Computed values

With r2SCAN on HSE06 geometries, we obtain for the Mg–Si complex (Mg_{Zr}–Si_{Zr}) in m-zirconium dioxide (charge -1, spin 1/2, about C1 symmetry, nucleus: Zr with 7 O at 2.04 to 2.30 Å, 2.15 Å from the atom with the most spin) (remark: this charge is never the stable one; the isotropic part lacks core polarization; in a test radical the isotropic part was over 25% off the all-electron value) an axial ⁹¹Zr hyperfine coupling b (A∥ = a + 2b) of -0.62 MHz.